DFT results

Hf2SrBaO6 in Cmmm, No. 65 / DFT-PBE / mean electron mass 0.49 m_e
PdBi(10-10) slab in P63/mmc, No. 194, slab thickness = 11.2 Å / PW91 / work function 4.3 eV
Al2Ga8As3PSb6 in P1, No. 1 / PBE+D3 (remark: doubtful: it includes the strain energy of another functional's geometry) / energy of mixing from Ga4AlAs2Sb3 and Ga4AlP2Sb3 in the Cm structure -1.013 meV/atom
TiSi in Cmmm, (100) surface, 7.3 Å film / DFT (LDA) (remark: doubtful: it includes the strain energy of another functional's geometry) / surface energy 2.0 J/m2
In3Ga4P5As2 in Cm, neutral As-on-Ga antisite (site 2 of 4), 28-atom cell, from the pure elements / DFT (r2SCAN) / defect formation energy 2.5 eV
Ti2ZrHf3C3N3 in P31m, No. 157 / PET-OMAD-S (machine-learned potential) / shear modulus (Hill average) 136.2 GPa / Young's modulus (Hill average) 340.7 GPa / highest zone-centre vibration of the computed cell 723.5 cm⁻¹ / energy of mixing from HfZrCN and HfTiCN in the P3m1 structure 12.75 meV/atom
ordered Sn0.75Si0.25 in P-4m2, No. 115 / DFT-PBEsol (remark: doubtful: the cell and its end members may not have kept one structure) / energy of mixing from Sn and Si in the I41/amd structure 148.3 meV/atom
TiSi2O6 in C2, No. 5 / DFT-PBEsol / lattice constant a 9.406 Å / lattice constant b 4.945 Å / lattice constant c 5.674 Å